Calculated properties

PBEsol predicts that perovskite BaZrO3 with 2 Ga for Zr and 1 O vacancy in 8 formula units (lowest arrangement found, stress-free, space group Amm2, pseudocubic axes a ≤ b ≤ c) (remark: the same calculation in r2SCAN+rVV10 missed its lab check) has an a-axis soft-mode frequency of 122 cm^-1, an ω_soft (E ∥ b) of 122 cm^-1, an ω_soft (E ∥ c) of 106 cm^-1, a fractional soft-mode contribution to ε_ion along a of 0.14, a ratio of the soft-mode dielectric strength to the ionic permittivity along b of 0.14 and a fraction of the c-axis ionic permittivity due to the soft mode of 0.53.
LDA predicts that halite-structure MgO with 4 Y and 2 vacancies on the Mg sublattice per 16 formula units (most favorable arrangement found, cell and ions relaxed, space group C2, referred to pseudo-cubic axes a ≤ b ≤ c) (remark: the same calculation in r2SCAN+rVV10 missed its lab check) has an a-axis soft-mode frequency of 279 cm^-1, an ω_soft (E ∥ b) of 100 cm^-1, an ω_soft (E ∥ c) of 100 cm^-1, a fractional soft-mode contribution to ε_ion along a of 0.12, a ratio of the soft-mode dielectric strength to the ionic permittivity along b of 0.15 and a fraction of the c-axis ionic permittivity due to the soft mode of 0.15.
PBEsol gives perovskite BaZrO3 with 1 Zn for Zr and 2 Ta for Zr in 8 formula units (lowest arrangement found, stress-free, space group P4/m, pseudocubic axes a ≤ b ≤ c) (remark: the same calculation in r2SCAN+rVV10 missed its lab check) an a-axis soft-mode frequency of 108 cm^-1, an ω_soft (E ∥ b) of 70 cm^-1, an ω_soft (E ∥ c) of 70 cm^-1, a fractional soft-mode contribution to ε_ion along a of 0.31, a ratio of the soft-mode dielectric strength to the ionic permittivity along b of 0.22 and a fraction of the c-axis ionic permittivity due to the soft mode of 0.22.
r2SCAN+rVV10 predicts that rock-salt SrO with 1 Mg for Sr in 16 formula units (stress-free, space group R3m, pseudocubic axes a ≤ b ≤ c) (remark: this method missed its lab check) has an a-axis soft-mode frequency of 215 cm^-1, an ω_soft (E ∥ b) of 215 cm^-1, an ω_soft (E ∥ c) of 215 cm^-1, a fractional soft-mode contribution to ε_ion along a of 0.16, a ratio of the soft-mode dielectric strength to the ionic permittivity along b of 0.16 and a fraction of the c-axis ionic permittivity due to the soft mode of 0.16.
PBEsol gives RP-structured Ca4Zr3O10 ((001) film at +2% biaxial strain, space group Pc, the ideal Ruddlesden-Popper cell's axes a ≤ b) (remark: the same calculation in r2SCAN+rVV10 missed its lab check; the Ruddlesden-Popper cell can't hold tilts that may lower it; the cell is polar, so this may be a frozen ferroelectric's response; r2SCAN+rVV10 missed a lab check of how strain shifts anatase's soft mode) an a-axis soft-mode frequency of 197 cm^-1, an ω_soft (E ∥ b) of 197 cm^-1, an ω_soft (E ∥ c) of 76 cm^-1, a fractional soft-mode contribution to ε_ion along a of 0.08, a ratio of the soft-mode dielectric strength to the ionic permittivity along b of 0.08 and a fraction of the c-axis ionic permittivity due to the soft mode of 0.11.
r2SCAN+rVV10 predicts that anatase TiO2 co-doped with 1 La substituting for Ti and 1 interstitial Li per 16 formula units (relaxed to zero stress, lowest-energy configuration sampled, SG P1, axes as in ideal anatase, a ≤ b) (remark: this method missed its lab check; the cell is polar, so this may be a frozen ferroelectric's response) has an a-axis soft-mode frequency of 241 cm^-1, an ω_soft (E ∥ b) of 234 cm^-1, an ω_soft (E ∥ c) of 307 cm^-1, a fractional soft-mode contribution to ε_ion along a of 0.35, a ratio of the soft-mode dielectric strength to the ionic permittivity along b of 0.42 and a fraction of the c-axis ionic permittivity due to the soft mode of 0.19.
PBEsol gives Ruddlesden-Popper Sr4Ti3O10 with 2 Sr replaced by Ca per 2 formula units (lowest arrangement found, stress-free, space group Pc, the ideal Ruddlesden-Popper cell's axes a ≤ b) (remark: the same calculation in r2SCAN+rVV10 missed its lab check; the Ruddlesden-Popper cell can't hold tilts that may lower it; the cell is polar, so this may be a frozen ferroelectric's response) an a-axis soft-mode frequency of 65 cm^-1, an ω_soft (E ∥ b) of 65 cm^-1, an ω_soft (E ∥ c) of 180 cm^-1, a fractional soft-mode contribution to ε_ion along a of 0.31, a ratio of the soft-mode dielectric strength to the ionic permittivity along b of 0.31 and a fraction of the c-axis ionic permittivity due to the soft mode of 0.10.
LDA gives perovskite SrHfO3 with 2 K for Sr and 1 O vacancy per 8 formula units (unstressed, most stable arrangement identified, Pm space group, pseudo-cubic notation with a ≤ b ≤ c) (remark: the same calculation in r2SCAN+rVV10 missed its lab check) an a-axis soft-mode frequency of 76 cm^-1, an ω_soft (E ∥ b) of 95 cm^-1, an ω_soft (E ∥ c) of 239 cm^-1, a fractional soft-mode contribution to ε_ion along a of 0.12, a ratio of the soft-mode dielectric strength to the ionic permittivity along b of 0.14 and a fraction of the c-axis ionic permittivity due to the soft mode of 0.17.
r2SCAN+rVV10 predicts that rock-salt MgO with 1 Be for Mg in 16 formula units ((001) film clamped to the lattice of VN, space group Cm, pseudocubic axes a ≤ b) (remark: this method missed its lab check; r2SCAN+rVV10 missed a lab check of how strain shifts anatase's soft mode) has an a-axis soft-mode frequency of 419 cm^-1, an ω_soft (E ∥ b) of 419 cm^-1, a fractional soft-mode contribution to ε_ion along a of 0.15, a ratio of the soft-mode dielectric strength to the ionic permittivity along b of 0.15 and a fraction of the c-axis ionic permittivity due to the soft mode of 0.38.
LDA gives perovskite BaTiO3 with 2 Ca for Ba and 2 Zr for Ti in 8 formula units (one quasi-random cell, stress-free, space group Cm, pseudocubic axes a ≤ b ≤ c) (remark: the same calculation in r2SCAN+rVV10 missed its lab check; the cell is polar, so this may be a frozen ferroelectric's response) an a-axis soft-mode frequency of 55 cm^-1, an ω_soft (E ∥ b) of 55 cm^-1, an ω_soft (E ∥ c) of 171 cm^-1, a fractional soft-mode contribution to ε_ion along a of 0.16, a ratio of the soft-mode dielectric strength to the ionic permittivity along b of 0.16 and a fraction of the c-axis ionic permittivity due to the soft mode of 0.15.
r2SCAN+rVV10 gives RP-structured Sr4Hf3O10 ((001) film, -2% epitaxial strain, P21/c phase, ideal RP cell axes, a ≤ b) (remark: this method missed its lab check; the Ruddlesden-Popper cell can't hold tilts that may lower it; r2SCAN+rVV10 missed a lab check of how strain shifts anatase's soft mode) an a-axis soft-mode frequency of 111 cm^-1, an ω_soft (E ∥ b) of 111 cm^-1, an ω_soft (E ∥ c) of 258 cm^-1, a fractional soft-mode contribution to ε_ion along a of 0.14, a ratio of the soft-mode dielectric strength to the ionic permittivity along b of 0.14 and a fraction of the c-axis ionic permittivity due to the soft mode of 0.51.
r2SCAN+rVV10 gives anatase-phase TiO2 with antimony substituting for 4 of the titanium atoms and 1 titanium vacancy in 12 formula units (relaxed to zero stress, lowest-energy configuration sampled, SG P1, axes as in ideal anatase, a ≤ b) (remark: this method missed its lab check) an a-axis soft-mode frequency of 276 cm^-1, an ω_soft (E ∥ b) of 293 cm^-1, an ω_soft (E ∥ c) of 443 cm^-1, a fractional soft-mode contribution to ε_ion along a of 0.18, a ratio of the soft-mode dielectric strength to the ionic permittivity along b of 0.21 and a fraction of the c-axis ionic permittivity due to the soft mode of 0.17.
PBEsol predicts that a (100)-oriented anatase TiO2/HfO2 superlattice (2 and 1 cation planes in turn, stress-free, space group Imma, the ideal anatase cell's axes) (remark: the same calculation in r2SCAN+rVV10 missed its lab check; functionals give different space groups) has an a-axis soft-mode frequency of 151 cm^-1, an ω_soft (E ∥ b) of 54 cm^-1, an ω_soft (E ∥ c) of 285 cm^-1, a fractional soft-mode contribution to ε_ion along a of 0.15, a ratio of the soft-mode dielectric strength to the ionic permittivity along b of 0.30 and a fraction of the c-axis ionic permittivity due to the soft mode of 0.74.
PBEsol gives vacancy-containing SrZrO3 perovskite (1 Zr-site and 2 O-site vacancies in 8 formula units) (most favorable arrangement found, cell and ions relaxed, space group P1, referred to pseudo-cubic axes a ≤ b ≤ c) (remark: the same calculation in r2SCAN+rVV10 missed its lab check; the perovskite cell is partly reconstructed) an a-axis soft-mode frequency of 227 cm^-1, an ω_soft (E ∥ b) of 219 cm^-1, an ω_soft (E ∥ c) of 204 cm^-1, a fractional soft-mode contribution to ε_ion along a of 0.12, a ratio of the soft-mode dielectric strength to the ionic permittivity along b of 0.15 and a fraction of the c-axis ionic permittivity due to the soft mode of 0.14.
r2SCAN+rVV10 predicts that halite-structure MgO with 4 Al and 2 vacancies on the Mg sublattice per 16 formula units (lowest-energy configuration found, zero stress, space group C2/m, pseudocubic axes with a ≤ b ≤ c) (remark: this method missed its lab check) has an a-axis soft-mode frequency of 147 cm^-1, an ω_soft (E ∥ b) of 298 cm^-1, an ω_soft (E ∥ c) of 261 cm^-1, a fractional soft-mode contribution to ε_ion along a of 0.78, a ratio of the soft-mode dielectric strength to the ionic permittivity along b of 0.11 and a fraction of the c-axis ionic permittivity due to the soft mode of 0.16.
LDA gives (Y + P)-doped rutile TiO2 (16-f.u. cell, Ti sites substituted with 1 Y and 1 P) (energetically most favorable arrangement found, stress-free (P1), referred to the ideal rutile cell with a ≤ b) (remark: the same calculation in r2SCAN+rVV10 missed its lab check; the rutile cell can't hold a distortion that may lower it; the cell is polar, so this may be a frozen ferroelectric's response; undoped rutile TiO2 comes out much too soft) an a-axis soft-mode frequency of 62 cm^-1, an ω_soft (E ∥ b) of 62 cm^-1, an ω_soft (E ∥ c) of 77 cm^-1, a fractional soft-mode contribution to ε_ion along a of 0.27, a ratio of the soft-mode dielectric strength to the ionic permittivity along b of 0.20 and a fraction of the c-axis ionic permittivity due to the soft mode of 0.29.